Computed values

Compound	Symmetry	Case	Method	Remark	Result
Ga4Rh2Zr3	P-6	pressurized to 4 GPa	r2SCAN	-	N(E) within ~0.2 eV of EF 0.342 states/eV per atom
AlAg2BaSe4	I-42m	in the BaAg2InSe4 lattice	PBEsol	-	N(E) within ~0.2 eV of EF 0.377 states/eV per atom
Al4InN2As3	R3m	-	r2SCAN	-	N(E) within ~0.2 eV of EF 0.067 states/eV per atom
Ga2Hf6C	P4/mmm	-	AM05	-	N(E) within ~0.2 eV of EF 0.756 states/eV per atom
BiCuCo	F-43m	-	optPBE-vdW	-	N(E) within ~0.2 eV of EF 1.009 states/eV per atom; ⟨vF⟩ 3.758 10⁵ m/s; spin polarization around the Fermi energy -37.77 %; maximum local spin moment 1.011 Bohr magnetons
NbCr4Mo2	R-3m	on the lattice of VCr4Mo2	LAK	-	N(E) within ~0.2 eV of EF 0.546 states/eV per atom
SnNbS2Se2	P-3m1	(0001) in-plane biaxial strain of +0.5%	r2SCAN+D3(BJ)	-	N(E) within ~0.2 eV of EF 0.364 states/eV per atom; strain-induced change in total energy 0.536 meV atom⁻¹; average in-plane stress (tensile positive) 0.829 GPa
MnCrSe4	C2/m	-	LDA	-	N(E) within ~0.2 eV of EF 0.414 states/eV per atom; spin polarization around the Fermi energy 52.50 %; maximum local spin moment 2.878 Bohr magnetons
Al2CoDy	Cmcm	-	PBEsol	-	N(E) within ~0.2 eV of EF 2.224 states/eV per atom; spin polarization around the Fermi energy -73.49 %; maximum local spin moment 4.730 Bohr magnetons
Ta2WS4Se2	P-6m2	(0001) in-plane biaxial strain of -3%	HSE06+D3(BJ)	-	N(E) within ~0.2 eV of EF 0.357 states/eV per atom
δ′-NbN	P63/mmc	uniaxial [11-20] strain of +1.5%	optPBE-vdW	-	N(E) within ~0.2 eV of EF 0.212 states/eV per atom; ⟨vF⟩ 4.345 10⁵ m/s; strain-induced change in total energy 3.388 meV atom⁻¹; tension-positive uniaxial stress 6.904 GPa
CuIn3	Pm-3m	-	r2SCAN	-	N(E) within ~0.2 eV of EF 0.440 states/eV per atom; ⟨vF⟩ 12.73 10⁵ m/s
Cu5Cd2Al	I4/mmm	-	vdW-DF3-opt2	-	N(E) within ~0.2 eV of EF 0.236 states/eV per atom
BiSnCu	R-3m	pressurized to 1.5 GPa	HSE06	doubtful	N(E) within ~0.2 eV of EF 0.307 states/eV per atom
TaNi3	Pmmn	-2% uniaxial strain along [100]	mBEEF	-	N(E) within ~0.2 eV of EF 0.596 states/eV per atom
Ir3SmB	Pm-3m	(001) in-plane biaxial strain of -1.5%	PBEsol+U+SOC	-	N(E) within ~0.2 eV of EF 0.506 states/eV per atom; maximum local spin moment 4.919 Bohr magnetons; highest atom-resolved orbital moment mL in absolute value 1.943 Bohr magnetons
Hf3B2N	P-3m1	uniaxial [0001] strain of -2.4%	rev-vdW-DF2	-	N(E) within ~0.2 eV of EF 0.261 states/eV per atom
NiCr3	Pm-3n	(001) in-plane biaxial strain of +1%	MS-PBEl	-	N(E) within ~0.2 eV of EF 1.424 states/eV per atom; strain-induced change in total energy 3.734 meV atom⁻¹; average in-plane stress (tensile positive) 5.259 GPa
HgBeGe2As4	I-42m	-	r2SCAN	-	N(E) within ~0.2 eV of EF 0.045 states/eV per atom
ReW2SSe5	Cm	-	LDA	-	N(E) within ~0.2 eV of EF 0.433 states/eV per atom
Pt4Sr2Si3	I-4m2	(100) in-plane biaxial strain of -3%	LAK	-	N(E) within ~0.2 eV of EF 0.550 states/eV per atom; strain-induced change in total energy 16.21 meV atom⁻¹; average in-plane stress (tensile positive) -4.633 GPa
Zn4Ag4Cu	I4/mmm	-	HISS	-	N(E) within ~0.2 eV of EF 0.213 states/eV per atom
CuCd5	P4/mmm	-	PBEsol	doubtful: the k-mesh, or the interpolation on it, may be too coarse	N(E) within ~0.2 eV of EF 0.368 states/eV per atom
WSi8	I4/mmm	-	PBEsol	-	N(E) within ~0.2 eV of EF 0.344 states/eV per atom